Calculated properties

[r2SCAN+rVV10] Sn₃AgBa₃ [Imm2, orthorhombic]: shear modulus μ = 17 GPa, elastic modulus (E) = 43 GPa